First-principles data

At the r²SCAN+D3(BJ)-ATM level, Cu_{Rh} in L12 Rh3Nb (doped with 8.33% copper) shows an electronic density of states near the Fermi level (within about 0.4 eV) of 0.606 states/eV per atom. According to r2SCAN, Co substituting for Fe (next to 4 Fe and 8 Ni) in Fe5Ni4 (I4/mmm) (1 in 15) has an electronic density of states near the Fermi level (within about 0.4 eV) of 0.661 states/eV per atom, a spin polarization around the Fermi energy of -59.89 %, a total spin moment per cell of 50.76 μ_B and a highest spin magnetic moment among all atomic sites of 3.061 μ_B.